Computed values

HSE gives Pt2Nb [Immm] (uniaxial [010] strain of +3%) a density of states within about 0.2 eV of the Fermi level of 0.421 states/eV per atom, a mean Fermi velocity of 7.906 10⁵ m/s, an energy relative to the unstrained cell of 9.440 meV/atom and a uniaxial stress, positive in tension of 6.837 GPa. PBEsol+SOC gives Pd5FeRu2 [I4/mmm] (remark: not the ground state) a density of states within about 0.2 eV of the Fermi level of 1.342 states/eV per atom, a largest spin moment on one atom of 3.201 μB and a largest orbital moment on one atom, in size of 0.073 μB. LDA (VWN) gives Al2CuAg [P63mc] (fixed IrCuAl2 cell) a density of states within about 0.2 eV of the Fermi level of 0.231 states/eV per atom. GGA-PBEsol predicts that In4Pt [Pm-3m] has a density of states within about 0.2 eV of the Fermi level of 0.537 states/eV per atom. HSE06+D3(BJ) predicts that TiMo2Se6 [P3m1] (-1.5% biaxial strain in the (0001) plane) has a density of states within about 0.2 eV of the Fermi level of 0.083 states/eV per atom, an energy relative to the unstrained cell of 6.533 meV/atom and a mean in-plane stress, positive in tension of -3.726 GPa. HSE predicts that In2Ni4Au2BC [I4/mmm] has a density of states within about 0.2 eV of the Fermi level of 0.267 states/eV per atom. r²SCAN predicts that Zn5Ge [C2/m] (fixed Pd5Ge cell) has a density of states within about 0.2 eV of the Fermi level of 0.308 states/eV per atom. GGA-PBEsol predicts that Ti4CN3 [I4/mmm] (fixed Zr4CN3 cell) has a density of states within about 0.2 eV of the Fermi level of 0.421 states/eV per atom. HSE predicts that HfNbN [Pmn21] has a density of states within about 0.2 eV of the Fermi level of 0.168 states/eV per atom. DFT-LDA predicts that Bi4Pb2ZnHg [I-4] has a density of states within about 0.2 eV of the Fermi level of 0.187 states/eV per atom. r²SCAN predicts that V4SiC2S [P-6m2] has a density of states within about 0.2 eV of the Fermi level of 0.565 states/eV per atom. DFT-LDA gives ScSe [P63/mmc] (fixed ScTe cell) a density of states within about 0.2 eV of the Fermi level of 0.857 states/eV per atom and a mean Fermi velocity of 3.005 10⁵ m/s.